First-principles data

[DFT-r2SCAN] ordered AgGa₀.₅Al₀.₅O₂ (I4̄): energy separation ΔE to the next valence band = 0.07 eV
[DFT-r2SCAN] Al₂CuPtY (I4mm): C_abs/V of a small sphere in water (400–700 nm) = 26 μm²/μm³, C_abs/V of a small sphere in water (700–1350 nm) = 3.6 μm²/μm³